## Fe_In + H near the a-Al2O3/bixbyite-In2O3(001) interface, 3.7 Å past interface 1 into the bixbyite In2O3
hybrid DFT (HSE06) results
remark: one site in one model; this method missed its lab check
a_iso (57Fe, atom with the most spin, q = +1): -24.5 MHz